{"formula": "ScFeO3", "sg": "R-3", "xc": "PBE", "remark": "doubtful", "computed min. direct gap [eV]": 1.246}